Within r²SCAN, a Zn atom (bonded to 4 O; 3.50 Å from the defect) at an O vacancy holding two H (charge +2; as one H on metal and a hydroxyl; the missing O was bonded to 2 In and 2 Zn; nearest metals Zn at 1.9 Å, In at 2.0 Å, In at 2.3 Å, Zn at 3.0 Å and Zn at 3.5 Å) in amorphous In-Zn oxide (In:Zn = 1:2) (remark: not checked against measurements; a learned potential made the glass; without the cell's charged background, about 0.2 eV higher per unit of positive charge; with the core hole its sign may differ) is found to have an initial-state Zn 1s binding-energy shift (relative to its element's mean in the defect-free film) of 0.27 eV and an initial-state Zn 1s binding-energy shift (relative to the same atom without the defect) of 0.13 eV.

Within r²SCAN+rVV10, the reaction Si-O + H2 → Si-H + H-O of one molecule with one Si-O bond in fluorine-doped silicate glass (SiOF) with 7 at% F (Si36F8O68 supercell) (transition state for attack on a representative 1.62 Å Si–O bond, attacked Si coordinated by 4 O, leaving O by 2 Si at 150° to that bond) (remark: the glass is a bond-switching model) is found to have an imaginary wavenumber with the rest of the glass held still of 792 cm-1, a distance from the attacked Si to the leaving O of 1.92 Å, a distance from the attacked Si to the molecule's attacking H of 1.64 Å, a distance from the molecule's attacking H to the transferred H of 1.15 Å and a distance from the leaving O to the transferred H of 1.11 Å.

Si_Cu at the (111) extrinsic stacking fault in Cu [#225] was studied in PBEsol on r²SCAN geometries (remark: not checked against measurements), where its segregation energy (on the site nearest the fault plane, negative if bound) equals -0.098 eV.

The initial uptake of bis(ethylcyclopentadienyl)ruthenium after the inhibitor bis(dimethylamino)dimethylsilane (100 Pa; a layer with a one-molecule gap in each cell wherever it stays, which leaves Co(0001) and SiOCH with none) on clean Co(0001) vs. SiOCH modelled as methylated a-SiO2 with 2.8 Si-CH3/nm² and 1.4 OH/nm² (precursor partial pressure 10 Pa) was studied in transition-state theory on optB88-vdW//r²SCAN+rVV10 (no better than guessing on published processes) (remark: r2SCAN+rVV10 missed its lab check on sticking probabilities; first steps on ideal surfaces, not a film's selectivity; one patch of a glass that a learned potential made; the slab may have a lower form; this approach missed its lab check on selectivity; uptake on Co(0001) may be too high; uptake on SiOCH may be too high), where its log10 of the uptake rate on Co(0001) over that on SiOCH (250 °C) equals 14.1 and its log10 of the uptake rate on Co(0001) over that on SiOCH (350 °C) equals 11.1.